| Crystal | Symmetry | System | Method | Remark | Result |
|---|---|---|---|---|---|
| SrNi2Cu | R-3m | - | r²SCAN + spin-orbit coupling | - | Ni orbital magnetic moment (spin quantization axis along c) 0.024 Bohr magnetons; Ni orbital moment for magnetization along the a axis 0.014 Bohr magnetons |
| monolayer Bi2Se3 on 1T-TaS2 | - | - | r²SCAN+rVV10 with HSE06 band edges | this method failed a lab check: a barrier's change between two contacts, against spectra | n-type Schottky barrier -0.335 eV |
| Fe2Pt9Cu intermetallic | P4/mmm | - | r²SCAN + spin-orbit coupling | - | magnetocrystalline anisotropy K -1.19 MJ/m³; magnetocrystalline energy -0.65 meV per magnetic atom |
| Hg2O(NO3) | P21/c | - | r²SCAN+rVV10 | - | EFG tensor eigenvalue V_zz for N 0.39 ×10²¹ V/m²; quadrupole asymmetry parameter for nitrogen 0.95; N quadrupolar coupling constant C_Q (absolute value) 0.194 MHz; maximum nitrogen nuclear quadrupole resonance (NQR) frequency 0.191 MHz |
| CoNi2Ir intermetallic | Pmm2 | - | r²SCAN | - | Ir quadrupolar coupling constant C_Q (absolute value) 166 MHz; maximum iridium nuclear quadrupole resonance (NQR) frequency 85.2 MHz |
| NpO3F2 | C2/m | - | r²SCAN+rVV10 shifted to the HSE06 gap | - | photon energy at which the direct absorption coefficient reaches 10 μm⁻¹ 2.75 eV |
| Ag2CdSnSe2S2 | C2 | - | GW (G0W0 from r²SCAN) | - | calculated smallest direct gap 1.17 eV; calculated energy gap including spin-orbit interaction 1.15 eV; calculated SOC-corrected minimum direct gap 1.15 eV |
| quartz-type germanium(IV) oxide | - | Y(Ge)–Y(Ge) complex | PBE0 | Y_Ge can rearrange into a lower defect | complex binding energy for (Y(Ge)-Y(Ge))^0 from Y(Ge)^0 + Y(Ge)^0 (> 0 is attractive) 2.70 eV |
| ordered Sr0.5Ca0.5MnO3 | Cmmm | - | r²SCAN | - | Néel point 130 K; T_ord (mean field) 220 K; θ_CW -335 K; bandwidth of spin-wave excitations 40 meV; spin-wave velocity v_sw (maximum) 15 km/s; min. magnon speed 8.5 km/s |
| copper chromium tin selenide (CuCrSnSe4) | Imma | - | r²SCAN + spin-orbit coupling | - | Cr orbital magnetic moment (spin quantization axis along c) -0.001 Bohr magnetons; Cr orbital moment for magnetization along the a axis -0.010 Bohr magnetons |
| sodium trichloride | Pnma | holes | HSE06 + spin-orbit coupling | The holes are so heavy that they may hop rather than move in bands, which the calculation assumes | (PF/τ)_max (300 K) 11 ×10¹⁰ W/(m K² s); (PF/τ)_max (600 K) 16 ×10¹⁰ W/(m K² s); (PF/τ)_max (900 K) 18 ×10¹⁰ W/(m K² s) |
| LiEuAsS3 | P2_1/c | - | r²SCAN+U | - | θ_CW -2.2 K |
| strontium zinc platinum oxide (Sr3ZnPtO6) | R-3c | Pt(Zn), under the most favorable growth conditions for the defect | r²SCAN with HSE06 band edges | - | formation energy with the Fermi level at midgap 0.32 eV |
| sodium manganese gold bromide (Na2MnAuBr6) | P1 | Mössbauer signal from 197Au nuclei | r²SCAN+rVV10 | - | electric quadrupole splitting at the gold nucleus -3.34 mm/s; EFG tensor eigenvalue V_zz for Au -31.0 ×10²¹ V/m²; quadrupole asymmetry parameter for gold 0.29 |
| Zn3BeSe4 | P-43m | interstitial Zn, in the growth that favours it most | r²SCAN with HSE06 band edges | - | formation energy with the Fermi level at midgap 2.12 eV |
| InSeF | C2/m | - | r²SCAN+rVV10 and r²SCAN | - | polaron-renormalized hole effective mass 1.6 m₀ |
| iron(III) oxyfluoride | Pmmn | - | r²SCAN | - | θ_CW -708 K |
| Hf2Mn2In intermetallic | Cmmm | - | r²SCAN | - | Néel point 273 K; T_ord (mean field) 483 K; θ_CW 411 K; bandwidth of spin-wave excitations 204 meV; spin-wave velocity v_sw (maximum) 9.5 km/s |
| potassium cerium sulfide (KCe2S6) | Immm | - | HSE06 | - | calculated VBM–CBM gap 0.8 eV |
| gurimite (barium orthovanadate) | - | Vac(V), under the most favorable growth conditions for the defect | r²SCAN with HSE06 band edges | - | formation energy in the +1 charge state with the Fermi level at the valence band maximum 1.00 eV |
| magnesium molybdenum nitride (Mg3MoN4) | Pmn2_1 | neutral V(Mo), under molybdenum-rich conditions | r²SCAN | - | formation energy before relaxation 15.16 eV |
| Fe2Pd6Cu intermetallic | Fmmm | - | r²SCAN + spin-orbit coupling | - | Fe orbital magnetic moment (spin quantization axis along c) 0.048 Bohr magnetons; Fe orbital moment for magnetization along the a axis 0.045 Bohr magnetons |
| bilayer with magnesium thioaluminate on top of Bi2Te2S | - | - | r²SCAN+rVV10 | - | interfacial dipole step ΔV -0.08 eV |
| Ni4IrCu3 | P2/c | - | r²SCAN + spin-orbit coupling | - | μ_orb of Ir (spins ∥ [3 0 −2]) 0.074 Bohr magnetons; orbital moment μ_L of Ir for spins parallel to [1 0 0.44] 0.086 Bohr magnetons |
| rubidium manganese actinium bromide (RbMnAcBr6) | P-31c | - | r²SCAN + spin-orbit coupling | - | Mn orbital magnetic moment (spin quantization axis along c) 0.012 Bohr magnetons; μ_orb of Mn (spins ∥ [1 −1 0]) 0.012 Bohr magnetons |
| rubidium copper gallium fluoride (RbCuGaF6) | C2 | - | r²SCAN | - | Rb a-axis RMS displacement at 298 K 0.154 Å; Rb rms displacement from equilibrium along b, ⟨u_b²⟩^(1/2), at 298 K 0.157 Å; square root of the c-axis mean-square displacement (MSD) of Rb at 298 K 0.116 Å; Cu a-axis RMS displacement at 298 K 0.115 Å; Cu rms displacement from equilibrium along b, ⟨u_b²⟩^(1/2), at 298 K 0.103 Å; square root of the c-axis mean-square displacement (MSD) of Cu at 298 K 0.138 Å |
| Fe3Co intermetallic | Cmmm | - | r²SCAN | - | 22 component of the elastic stiffness tensor in Voigt notation 313 GPa |
| Nb2Co3Pt2 intermetallic | C2/m | - | r²SCAN | - | EFG tensor eigenvalue V_zz for Pt -6.03 ×10²¹ V/m²; quadrupole asymmetry parameter for platinum 0.02 |
| calcium scandium titanium oxide (CaSc2TiO6) | R3 | Mn(Sc), Wyckoff site 3a, (x, y, z) = (0, 0, 0.22), atomic chemical potentials minimizing the defect formation energy | r²SCAN with HSE06 band edges | further charges may be stable | formation energy in the 0 charge state with the Fermi level at the valence band maximum 0.40 eV |
| I4_1md tantalum phosphide (001) grown on I4/mmm Ba2ZrS4(001) | - | - | r²SCAN+rVV10 | - | shortest film–substrate distance 2.95 Å; interface dipole barrier 0.75 eV |
| Sc6RuRh intermetallic | I4/mmm | - | r²SCAN | - | θ_CW 428 K |
| Zr2IrAl3 intermetallic | P6_3/mmc | - | r²SCAN | - | EFG tensor eigenvalue V_zz for Ir 8.36 ×10²¹ V/m²; quadrupole asymmetry parameter for iridium 0.00 |